Computed values

formula & symmetry & method & DOS within ~0.2 eV of E$_F$ [states/eV per atom] \\
\hline
VTiRh6 & P4/mmm & HSEsol & 0.395 \\
Sc4AlGa3 & Cm & DFT-r2SCAN & 0.851 \\